compound & symmetry & case & experiment & theory & remark & result \\
\hline
gaseous ZnEt(NEtMe) & - & name: ethyl(ethylmethylamido)zinc & - & ωB97M-V without VV10//ωB97X-D3(BJ) & - & dipole moment 0.25 D \\
SiHF* -> SiF* + H* on RhSi(011) with the MnP structure, Si-terminated, in the b < a < c setting & - & - & - & r²SCAN+rVV10//rev-vdW-DF2 & not checked against measurements & reaction energy (each species adsorbed separately) 0.09 eV \\
the gas-phase dissociation GaMe2(nPr)⁺ → GaMe2⁺ + nPr & - & - & - & ωB97M-V//ωB97X-D3(BJ) & not checked against measurements & dissociation energy at 0 K 0.89 eV \\
amorphous InGaZnO4 of low density (5.53 g/cm³) & - & O atom (bonded to 1 Ga and 2 Zn; to 1 In, 1 Ga and 2 Zn without the defect; 2.67 Å from the defect) at an O vacancy (charge +2; the missing O was bonded to 1 Ga and 2 Zn; nearest metals Zn at 2.3 Å, Ga at 2.3 Å, Ga at 3.0 Å, Zn at 3.2 Å and Ga at 3.8 Å) & - & HSE06 on r²SCAN geometries & such values missed their lab check; a learned potential made the glass; includes a lasting rearrangement of the glass & quadrupole coupling C_Q of ¹⁷O 5.18 MHz \\
cubic BAs & F-43m & oxygen at an interstitial site (O$_{\mathrm{i}}$), charge state 0, 1×10²⁰ defects per cm³ & - & r²SCAN + T-matrix and Boltzmann transport & this method missed its lab check; rough, as an atom is too loosely held to be harmonic & mean phonon-defect scattering rate from the force-constant change alone (1.5 THz) 0.072 ns⁻¹; mean phonon-defect scattering rate from the force-constant change alone (2 THz) 1.7 ns⁻¹; mean phonon-defect scattering rate from the force-constant change alone (3 THz) 12 ns⁻¹; mean phonon-defect scattering rate from the force-constant change alone (4 THz) 22 ns⁻¹; mean phonon-defect scattering rate from the force-constant change alone (6 THz) 38 ns⁻¹; mean phonon-defect scattering rate from the force-constant change alone (8 THz) 34 ns⁻¹ \\
Zr at the Σ17 (530)[001] STGB in bcc Mo & - & areal solute density 1/0.87 nm⁻² & - & r2SCAN meta-GGA & only its sign was checked against measurements & Rice-Wang change in the work of separation per solute atom (negative if embrittling) (solute left where the cleavage finds it) -0.16 eV; change in the work of separation per area (solute left where the cleavage finds it) -0.03 J/m² \\
reaction of Si(OH)$_{3}$(NH$_{2}$) with H$_{2}$SO$_{4}$ in aqueous solution to form NH$_{3}$ and Si(OH)$_{3}$(OS(O)$_{2}$(OH)) & - & 1 M undissociated species in pure water, implicit solvent only & - & DLPNO-CCSD(T)/CBS//B3LYP-D4 plus ωB97M-V/SMD solvation & checked against only a few measurements & Gibbs energy of reaction at 25 °C -31.8 kJ/mol \\
a-Al$_{2}$O$_{3}$ slab with 7.2 surface OH per nm² & - & reaction [C2H3O2]* + WCl5 → Cl* + [C2H3O2]WCl4* at a full inhibitor layer of acetic acid (bound by AcOH + OH* → C2H3O2* + H2O; 5.4 per nm²), 1.11 nm² surface unit cell & - & HSE06-D3(BJ)//r²SCAN+rVV10 & not checked against measurements; one patch of a glass that a learned potential made; other bonds change too; the reference layer relaxed to a lower form; the slab has a lower form & reaction energy (from the separated reactants to the adsorbed products) -0.38 eV \\
gas-phase reaction InCl2(NHtBu) → InCl2(NH2) + Me2C=CH2 & - & - & - & ωB97M(2)//PBE0-D3(BJ) & not checked against measurements & activation enthalpy at 298 K (one step) 290.5 kJ/mol \\
the aqueous cleavage of the Si-F bond of Si(OH)F2-F by OH⁻ & - & 3 further explicit waters, etchant at 1 mol/L, associative path & - & r²SCAN-D4/SMD//B3LYP-D4 & this method missed its lab check & Gibbs energy barrier at 25 °C (largest rise from the reactants or any minimum reached first) 40.9 kJ/mol; log10 of the Eyring rate per bond in s⁻¹ (25 °C, 1 mol/L of etchant) 5.6 \\
bare copper(111) & - & reaction Ru(tmm)(CO)3 → Ru(tmm)(CO)2* + CO* (Ru(tmm)(CO)3 = tricarbonyl(trimethylenemethane)ruthenium) at a full inhibitor layer of 1-hexyne (bound by BuCCH → C6H9* + ½ H2; 6.1 per nm²), 1.48 nm² surface unit cell & - & r²SCAN+rVV10 & not checked against measurements; a surface atom is drawn up, over an unknown barrier; from a constrained structure, not a true saddle; its electronic state is in doubt & transition-state energy (relative to the separated reactants) 3.27 eV; activation barrier (from the adsorbed state) 3.58 eV; shift of the transition-state energy by the inhibitor (inhibited less uninhibited surface, each at its best site) 4.02 eV \\
a-SiO$_{2}$ slab with 4.1 surface OH per nm² & - & reaction O-H* + MoCl5 → O-MoCl4* + HCl at a full inhibitor layer of (tert-butyl)(dimethylamino)dimethylsilane (bound by SiMe2(tBu)(NMe2) + H* → SiC6H15* + C2H7N; 2.1 per nm²), less one molecule per cell,, 1.45 nm² surface unit cell & - & HSE06-D3(BJ)//r²SCAN+rVV10 & not checked against measurements; one patch of a glass that a learned potential made; the slab has a lower form & transition-state energy (relative to the separated reactants) 0.06 eV; activation barrier (from the adsorbed state) 0.93 eV; shift of the transition-state energy by the inhibitor (inhibited less uninhibited surface, each at its best site) 0.57 eV; reaction energy (from the separated reactants to the adsorbed products) -0.56 eV; reaction energy (from the separated reactants to the separated products) -0.10 eV \\
reaction MoO2Cl2* + SiCl3* → MoO2Cl* + SiCl4* on Mo/Si-terminated tetragonal MoSi2(110) & - & - & - & optB88-vdW//rev-vdW-DF2 & the same calculation in rev-vdW-DF2 missed its lab check & activation barrier from the separately adsorbed reactants 0.73 eV \\
an SnS-type monolayer of GeSe & - & at +4% biaxial strain, in a form with no polar shift, on the polar form's lattice & - & DFT-LDA & not checked against measurements & energy relative to the polar form 97.10 meV per 4-atom cell \\
CsHg & P-1 & r²SCAN geometry, a < b < c setting & - & LAK & - & product ρλ of resistivity and mean free path (constant mean free path, from the conductivity's mean over directions) 44.8 ×10⁻¹⁶ Ω m² \\
gas-phase ligand exchange Rh(Me-amd)(CO)2 + BH3 → RhH(CO)2 + BH2N(C(CH3)(NCH3))(CH3) & - & Me-amd: N,N'-dimethylacetamidinate & - & transition-state theory with Eckart tunneling on r²SCAN-D4//ωB97X-D3(BJ) & not checked against measurements; in ωB97M-V at 300 °C it's limited by collisions, so only an upper bound; overstated, as the saddle lies below the reactants; the pair may be trapped as a complex & log10 of the rate constant in cm³ molecule⁻¹ s⁻¹ (100 °C, high-pressure limit) -9.2; log10 of the rate constant in cm³ molecule⁻¹ s⁻¹ (200 °C, high-pressure limit) -9.2; log10 of the rate constant in cm³ molecule⁻¹ s⁻¹ (300 °C, high-pressure limit) -9.1; log10 of the rate constant in cm³ molecule⁻¹ s⁻¹ (400 °C, high-pressure limit) -9.1 \\
CHOH(ads) → COH(ads) + H(ads) on Si-terminated PtSi(011) (axes b < a < c) & - & - & - & r²SCAN+rVV10//rev-vdW-DF2 & the same calculation in rev-vdW-DF2 missed its lab check & activation barrier from the adsorbed reactant 1.58 eV \\
SiMe4 adsorbed on Si(100)-(2×1), with one H on each dimer atom & - & coverage 0.85 per nm², intact & - & HSE06-D3//r²SCAN+rVV10 & not checked against measurements & adsorption energy (negative if bound) -0.39 eV \\
gas-phase ion-pair formation e⁻ + TiCp2Cl2 → TiCpCl2⁺ + Cp⁻ + e⁻ & - & - & - & B2GP-PLYP-D3(BJ)//ωB97X-D3(BJ) & not checked against measurements & thermochemical threshold energy at 0 K 8.51 eV \\
free-standing brookite TiO$_{2}$(111) slab with 5 cation layers & - & indices based on a 9.2 × 5.4 × 5.1 Å unit cell, bare surfaces & - & r²SCAN on r²SCAN+rVV10 geometries & not checked against measurements; these methods wrongly put other TiO2 phases below rutile & energy relative to the bulk rutile (P42/mnm) phase 201.9 meV per cation; energy of the crystal that it was cut from relative to the bulk rutile (P42/mnm) phase -28.7 meV per cation \\
phosphorus–nickel neutral-atom pair in isolation & - & lowest electronic state found, classical scattering, repulsive part of the potential, vs. center-of-mass energy & - & scalar-relativistic PBE0 & not checked against measurements & momentum-transfer cross section (at 100 eV) 2.81 Å²; momentum-transfer cross section (at 300 eV) 1.74 Å²; momentum-transfer cross section (at 1000 eV) 0.893 Å²; momentum-transfer cross section (at 3000 eV) 0.417 Å² \\
monoclinic MoO$_{2}$ & - & - & - & rev-vdW-DF2 & - & shortest Mo-Mo distance 2.499 Å; shortest Mo-O distance 1.972 Å; shortest O-O distance 2.715 Å \\
the gas-phase silylation ZrCl4 + SiH2Cl2 → Zr(SiHCl2)Cl3 + HCl & - & - & - & transition-state theory with Eckart tunneling on ωB97M-V//ωB97X-D3(BJ) & not checked against measurements & log10 of the rate constant in cm³ molecule⁻¹ s⁻¹ (100 °C, high-pressure limit) -41.3; log10 of the rate constant in cm³ molecule⁻¹ s⁻¹ (200 °C, high-pressure limit) -35.6; log10 of the rate constant in cm³ molecule⁻¹ s⁻¹ (300 °C, high-pressure limit) -31.8; log10 of the rate constant in cm³ molecule⁻¹ s⁻¹ (400 °C, high-pressure limit) -29.1 \\
amorphous Si$_{28}$B$_{6}$P$_{4}$O$_{75}$ (BPSG, 3 B : 2 P : 14 Si) & - & reaction P-O + H2O → P-OH + H-O of one molecule with one P-O bond, for one 1.57 Å P–O bond chosen for a low-energy transition state, attacked P bonded to 4 O, leaving O bonded to 1 P and 1 Si with a bond angle of 128° & - & r²SCAN+rVV10 & not checked against measurements; the glass is a bond-switching model & energy of the molecule beside the bond before it reacts (relative to the free gas and the empty glass) -0.55 eV \\
polar orthorhombic (Pca21) HfO2 with Ni on 6.25% of the cation sites and compensating vacancies on 3.12% of the O sites & - & stress-free, one quasi-random Hf30Ni2O62 cell, uniform polarization reversal with oxygen crossing the cation planes, through Pbcm & - & r²SCAN+rVV10 & - & mean travel of the anions relative to the cations 0.741 Å; effective charge of an anion over its travel -2.00 e \\
gaseous SnCl & - & name: tin monochloride & - & ωB97M-V//ωB97X-D3(BJ) & not checked against measurements & vertical ionization energy 7.23 eV; adiabatic ionization energy 7.16 eV; vertical electron affinity 1.16 eV; adiabatic electron affinity 1.30 eV; anion vertical detachment energy 1.39 eV \\
Magnéli phase Ti$_{7}$O$_{13}$ & - & - & formation enthalpy = -6178 kJ/mol (298 K) & optB88-vdW//rev-vdW-DF2 & not checked against measurements; has imaginary modes; open d shells are described poorly without a U; a lower electronic state may exist & energy of formation -3.28 eV/atom \\
the reaction CH3NH* → CH3* + NH* on Ru(0001) & - & - & - & optB88-vdW//rev-vdW-DF2 & not checked against measurements & reaction energy (each species adsorbed separately) -0.80 eV \\
Mo(110) (clean) vs. a-SiO$_{2}$ (4.1 OH nm⁻²) & - & initial uptake of bis(diethylamino)silane with no inhibitor, 10 Pa precursor partial pressure & - & transition-state theory on rev-vdW-DF2//r²SCAN+rVV10 (no better than guessing on published processes) & this method missed its lab check on sticking probabilities; first steps on ideal surfaces, not a film's selectivity; one patch of a glass that a learned potential made; the reference surface relaxed to a lower form; the slab has a lower form; this approach missed its lab check on selectivity; uptake on Mo(110) may be too high & log10 of the uptake rate on Mo(110) over that on SiO2 (150 °C) 0.4; log10 of the uptake rate on Mo(110) over that on SiO2 (250 °C) 1.7; log10 of the uptake rate on Mo(110) over that on SiO2 (350 °C) 2.7 \\
O-deficient, Dy-doped monoclinic Hf$_{0.5}$Zr$_{0.5}$O$_{2}$ (P21/c), 12.5% of cation sites holding Dy and 3.12% of O sites empty for charge neutrality & - & zero external stress, random alloy modelled by one Hf$_{14}$Zr$_{14}$Dy$_{4}$O$_{62}$ SQS & - & HSE06 on r²SCAN+rVV10 geometries & not checked against measurements; 4f levels left out & calculated band gap (counting any defect levels) 5.17 eV \\
gas-phase reaction BOCl⁻ → BCl⁻ + O & - & - & - & ωB97M-V//ωB97X-D3(BJ) & not checked against measurements & dissociation energy at 0 K 8.43 eV \\
hydroxylated monoclinic ZrO2(-111), with 4.5 bridging OH per nm² & - & O atom (in C4H10O3P; bonded to P; accepting an H bond from O) of reacted BuPO3H2 (split into C4H10O3P (on Zr) and H (on O)), coverage 0.75 per nm² & - & r²SCAN ΔSCF on r²SCAN+rVV10 geometries & its lab check passed, but had no case like this; other products may be lower & core-level O 1s binding energy (from the vacuum level of the adsorbate-free surface, calibrated to one measured line) 535.65 eV; core-level O 1s binding-energy shift (relative to the substrate's own line) 0.99 eV; initial-state part of the O 1s shift (relative to the substrate's own line) -0.29 eV; final-state (screening) part of the O 1s shift (relative to the substrate's own line) 1.28 eV \\